First-principles data

Within optB88-vdW//rev-vdW-DF2, an adlayer of atomic Si on Ni-terminated δ-Ni2Si(100) (axes b < a < c) (1.05 nm² cell) (remark: not checked against measurements) is found to have an E_form per adsorbate (mean, 15.3 nm⁻², reference states SiH₄(g), H₂(g)) of -0.35 eV.
Within DFT (r2SCAN), the 11 O atoms (those within 4 Å of the defect) at an O vacancy (charge +2; the missing O was bonded to 3 In and 1 Ga; nearest metals Ga at 2.0 Å, In at 2.3 Å, In at 2.5 Å, In at 2.7 Å and In at 3.3 Å) in amorphous In-Ga oxide (In:Ga = 1:1) (remark: not checked against measurements; a learned potential made the glass; without the cell's charged background, about 0.2 eV higher per unit of positive charge) is found to have a mean initial-state chemical shift in O 1s binding energy with respect to the same sites in the defect-free host of 0.21 eV.
The hydrogen-gallium pair (Hᵢ–Ga_{Al}) in alpha-alumina (R3̄c, No. 167) (charge -1, atom: O with 3 Al at 1.83 to 1.94 Å and 1 Ga at 1.95 Å, 2.0 Å from the defect) was studied in HSE06 ΔSCF on r2SCAN geometries (remark: such values missed their lab check), where its O 1s XPS chemical shift relative to the defect-free host equals -0.77 eV.
a van der Waals stack of 5 WS₂ monolayers arranged as AbA CaC AbA CaC AbA (stacking written from the bottom layer up, anion sites capitalized) was studied in r2SCAN+rVV10 (remark: not checked against measurements), where its interlayer binding energy per interface equals 22.31 meV Å⁻².